Calculated properties

At the RPBE level, the (001) surface of La2Rh2In (space group P4/mbm) (remark: on (001), next to In, La and Rh, at a higher saddle than the lowest, with the bond at 2.04 Å) shows a N2 dissociation TS energy (RPBE) of 1.6 eV.
According to RPBE, a (0001)-oriented surface of rhombohedral Ca2Fe9Al8 intermetallic (space group No. 166) (remark: on the Al side of (0001), nearest to Fe, at a higher saddle than the lowest, with the bond at 1.15 Å) has a N2 dissociation TS energy (RPBE) of -0.28 eV.
At the RPBE level, a (110)-oriented surface of cubic LiLa4Tl3 intermetallic (space group No. 229) (remark: on the LiLa2Tl side of (110), next to La and Li, at a higher saddle than the lowest, with the bond at 1.47 Å) shows a N2 dissociation TS energy (RPBE) of -0.86 eV.
At the RPBE level, a (010)-oriented surface of orthorhombic lanthanum nickel silicide La2NiSi2 (space group No. 63) (remark: on (010), next to La and Ni, at a higher saddle than the lowest, with the bond at 1.97 Å) shows a N2 dissociation TS energy (RPBE) of -0.10 eV.
At the RPBE level, a (10-12)-oriented surface of hexagonal Ta2Co3Ga intermetallic (space group No. 194) (remark: on (10−12), next to Co and Ta, at a higher saddle than the lowest, with the bond at 1.82 Å) shows a N2 dissociation TS energy (RPBE) of 0.35 eV.